r2SCAN predicts that Ir$_{2}$AuZn$_{3}$ (space group #65) has a density of states within about 0.4 eV of the Fermi level of 0.210 states/eV per atom.

HSE06 gives Ta15ScNb14C15 (space group P31m) a density of states within about 0.4 eV of the Fermi level of 0.252 states/eV per atom.

HSE06 gives BaRuIrGe2 (space group I-4m2) a density of states within about 0.4 eV of the Fermi level of 0.312 states/eV per atom.

r2SCAN gives Pt6Zn2Pb3Sb (space group Pm) a density of states within about 0.4 eV of the Fermi level of 0.348 states/eV per atom, a shear modulus (Hill average) of 37.72 GPa, a Young's modulus (Hill average) of 102.1 GPa, an energy of mixing from Pt3ZnSb2 and Pt3ZnPb2 in the Cmcm structure of -2.855 meV/atom, a Poisson's ratio (Hill average) of 0.354 and a longitudinal speed of sound in a polycrystal of 3.426 km/s.

HSE06 gives Hf$_{5}$ScAu$_{8}$ (space group #38) (remark: doubtful: the average over energy may be far from the value at the Fermi level itself, and can even change the other way) a density of states within about 0.4 eV of the Fermi level of 0.413 states/eV per atom.

r2SCAN predicts that the Al$_\text{Cu}$ defect in Bi$_{2}$CuO$_{4}$ (space group #139) (substitution level 1/5) has a density of states within about 0.4 eV of the Fermi level of 0.089 states/eV per atom.

LDA gives a neutral B interstitial in Ag3GaTe4 (space group I-42m) (32-atom cell) a density of states within about 0.4 eV of the Fermi level of 0.478 states/eV per atom.

HSE06 predicts that the neutral Cu$_\text{i}$ defect in PtAu$_{2}$Cu$_{4}$ (space group #139) (cell size N$_{atoms}$ = 28) has a density of states within about 0.4 eV of the Fermi level of 0.232 states/eV per atom.